Computed values

K2MnCl5Br (I4mm); HSE; largest spin moment on one atom 3.280 μB